We ran r²SCAN on r²SCAN+rVV10 geometries on an O atom (bonded to C; O-C 1.14 Å; one of 3 alike) of intact adsorbed Mo(CO)6 on Mo(110), with half a layer of O in threefold hollows (2×1) (coverage 0.89 per nm²) (remark: at best metastable, as a reacted form is lower) and found that its Bader charge of O (ground state) is -1.13 e, its Bader charge of O (with the core hole, counting its charge) is -0.71 e, its adsorbate's gain of Bader electrons with the core hole (which overstates the charge transfer) is 0.69 and its range of the initial-state O 1s shifts over the like atoms (highest less lowest) is 0.08 eV.

When a surface O atom (bonded to H and 2 Al; donating an H bond to O; 2.5 Å below the adsorbate-free surface's top heavy atom) beside intact adsorbed SiF4 on amorphous Al2O3 with 7.2 OH per nm² (coverage 0.90 per nm²) is calculated with r²SCAN on r²SCAN+rVV10 geometries (remark: one small patch, and a learned potential made the glass; the surface is metastable, as it has a lower form; a bond of the surface opens), the Bader charge of O (ground state) is -1.56 e and the Bader charge of O (with the core hole, counting its charge) is -0.91 e.

When a surface O atom (bonded to H and Hf, and to Si of the adsorbate; 0.1 Å below the adsorbate-free surface's top heavy atom; one of 2 alike) beside intact adsorbed SiCl4 on amorphous HfO2 with 6.7 OH per nm² (coverage 0.84 per nm²) is calculated with r²SCAN on r²SCAN+rVV10 geometries (remark: one small patch, and a learned potential made the glass; at best metastable, as a reacted form is lower), the Bader charge of O (ground state) is -1.43 e, the Bader charge of O (with the core hole, counting its charge) is -0.91 e and the range of the initial-state O 1s shifts over the like atoms (highest less lowest) is 0.11 eV.

We ran r2SCAN meta-GGA on the Li–H complex (Li_Zn–H_i) in InGaZnO4 in P2/m (Ga and Zn ordered in rows, charge 0, atom: O with 1 H at 1.00 Å, 1 Ga at 1.91 Å, 1 Zn at 2.03 Å and 1 Li at 2.08 Å, 1.0 Å from the defect) and found that its Bader charge of O (ground state) is -1.35 e and its change in the Bader charge of O (from the perfect crystal) is -0.05 e.

We ran r2SCAN meta-GGA on C at an interstitial site (C_i) in beta-Ga2O3 in C2/m (charge +4, atom: O with 1 C at 1.29 Å and 1 Ga at 2.14 Å, 1.3 Å from the defect) and found that its Bader charge of O (ground state) is -1.28 e and its change in the Bader charge of O (from the perfect crystal) is 0.02 e.

We ran r²SCAN on r²SCAN+rVV10 geometries on a surface O atom (bonded to 2 Si, and to Al of the adsorbate; 0.9 Å below the adsorbate-free surface's top heavy atom) beside reacted AlMe2Cl (split into CH3AlCl (on O) and CH3 (on Si)) on amorphous SiO2 with 4.1 F atoms/nm² (surface coverage 0.69 nm⁻²) (remark: one small patch, and a learned potential made the glass; the surface is metastable, as it has a lower form; other products may be lower) and found that its Bader charge of O (ground state) is -1.66 e and its Bader charge of O (with the core hole, counting its charge) is -0.95 e.

We ran r2SCAN meta-GGA on a substitutional C impurity at the O site (C_O) in rutile SnO2 (net charge +4 e) (remark: metastable, as the same atoms form a lower defect; a lower, rearranged state exists) and found that its Bader charge of O (one atom 3.7 Å from the defect's centre) is -1.26 e and its Bader charge of O (one atom 4.2 Å from the defect's centre) is -1.24 e.

When a surface O atom (bonded to 3 Mg, and to Ti of the adsorbate; 0.4 Å above the adsorbate-free surface's top heavy atom) beside intact adsorbed TiCl4 on hydroxylated (111)-oriented MgO slab with 13.1 bridged OH groups per nm² (surface coverage 1.09 nm⁻²) is calculated with r²SCAN on r²SCAN+rVV10 geometries (remark: a bond of the surface opens), the Bader charge of O (ground state) is -1.24 e and the Bader charge of O (with the core hole, counting its charge) is -0.78 e.

We ran r²SCAN on r²SCAN+rVV10 geometries on an O atom (in CO2; bonded to C) of reacted CO2 (inserted into a surface Si-Si bond) on Si(100)-(2×1) with two H atoms per dimer, one at each end (surface coverage 0.85 nm⁻²) (remark: other products may be lower) and found that its Bader charge of O (ground state) is -1.14 e.

We ran r2SCAN meta-GGA on substitutional O on the Si site at the (4,2) single Shockley stacking fault on the (0001) plane in SiC in P6_3mc (6H polytype, Zhdanov notation read towards the Si face, charge state 0) and found that its Bader charge of O (on the site nearest the fault plane) is -0.85 e, its distance from O to its nearest atom (on the site nearest the fault plane) is 1.55 Å, its Bader charge of O (far from the fault) is -0.85 e, its distance from O to its nearest atom (far from the fault) is 1.548 Å and its relaxation volume (far from the fault) is 1.1 Å³.

When the Al–H complex (Al_Si–H_i) in sinoite (Si2N2O) (net charge 0 e) is calculated with r2SCAN meta-GGA, the Bader charge of O (one atom 3.5 Å from the defect's centre) is -1.63 e, the Bader charge of N (one atom 3.6 Å from the defect's centre) is -2.31 e, the Bader charge of Si (one atom 3.7 Å from the defect's centre) is 3.13 e and the Bader charge of Si (one atom 4.1 Å from the defect's centre) is 3.13 e.

We ran r2SCAN meta-GGA on the Sn–vacancy complex (Sn_Zn–V_Zn) in ZnO (net charge 0 e) and found that its Bader charge of O (one atom 1.5 Å from the defect's centre) is -1.23 e, its Bader charge of O (one atom 1.6 Å from the defect's centre) is -1.27 e, its Bader charge of O (mean over 2 atoms 2.7 Å from the defect's centre) is -1.27 e, its Bader charge of Zn (mean over 2 atoms 2.9 Å from the defect's centre) is 1.26 e, its Bader charge of O (mean over 2 atoms 3.1 Å from the defect's centre) is -1.24 e and its Bader charge of O (one atom 3.4 Å from the defect's centre) is -1.29 e.

When the H–O complex (H_i–O_i) in cubic Y2O3 in Ia-3 (charge +1, atom: O with 1 H at 0.99 Å, 4 Y at 2.37 to 2.81 Å and 1 O at 2.72 Å, 1.0 Å from the defect) is calculated with r2SCAN meta-GGA, the Bader charge of O (ground state) is -1.44 e and the change in the Bader charge of O (from the perfect crystal) is 0.03 e.

We ran r²SCAN on r²SCAN+rVV10 geometries on a surface O atom (bonded to 3 Zr; 2.3 Å below the surface's top heavy atom; one of 6 alike) of hydroxyl-terminated monoclinic ZrO2 (-111) (terminal OH: 2.3 nm⁻², bridging OH: 2.3 nm⁻², H2O: 2.3 nm⁻²) and found that its Bader charge of O (ground state) is -1.29 e, its Bader charge of O (with the core hole, counting its charge) is -0.80 e and its range of the initial-state O 1s shifts over the like atoms (highest less lowest) is 0.30 eV.

When an O atom (in CH3O3S; bonded to S, and to La of the surface; accepting an H bond from O) of the adsorbed product of the step OH* + MeSO3H → O3SMe* + H2O on hydroxylated hexagonal La2O3(0001) with a surface OH concentration of 10.0 × 10¹⁴ cm⁻² (surface coverage 0.83 nm⁻²) is calculated with r²SCAN on r²SCAN+rVV10 geometries (remark: one of several forms of this termination; the surface is metastable, as it has a lower form; the product may have lower forms; a little less sure, as it converged slowly), the Bader charge of O (with the core hole, counting its charge) is -0.77 e and the adsorbate's gain of Bader electrons with the core hole (which overstates the charge transfer) is 0.12.

When O_As at the (111) intrinsic stacking fault in GaAs in F-43m (net charge +1 e) is calculated with r²SCAN (VASP), the Bader charge of O (on the site nearest the fault plane) is -1.2 e, the shortest O-Ga distance (on the site nearest the fault plane) is 2.018 Å, the displacement of O off its site (on the site nearest the fault plane) is 0.54 Å, the Bader charge of O (far from the fault) is -1.2 e, the shortest O-Ga distance (far from the fault) is 2.021 Å and the displacement of O off its site (far from the fault) is 0.48 Å.